DFT results

2H-WSe2 (space group P63/mmc) with Ru replacing 4.17% of the W atoms (6.7×10²⁰ cm⁻³) (bulk layered crystal, periodic neutral dopants, undoped r2SCAN+rVV10 lattice, site symmetry mm2, no SOC) was studied in HSE06 on r²SCAN+rVV10 geometries (remark: not checked against measurements; another form is close in energy, and other methods may prefer it), where its energy of the conduction-band valley at fractional position 0.25 along the K→H line relative to the conduction-band minimum, undoped host equals 0.257 eV, its variation with doping of E_c − E_CBM for the valley at 0.25 of the way from K to H equals 0.076 eV, its energy of the K valence-band valley below the valence-band maximum in the undoped host equals 0.190 eV and its change upon doping in how far the K valence valley lies below the VBM equals -0.025 eV.

Within one-shot HSE06 on r²SCAN+rVV10 orbitals and geometries, a free-standing (111)-cut slab of CaF₂-type CeO2 (Fm-3m) containing 5 cation planes (after adsorption of 5 HF per 51 Å² on each of the two surfaces) (remark: not checked against measurements; some molecules are loosely bound and turn easily; sensitive to the arrangement of H; the k-mesh can miss a band edge) is found to have an ionization energy averaged over both surfaces of 8.60 eV.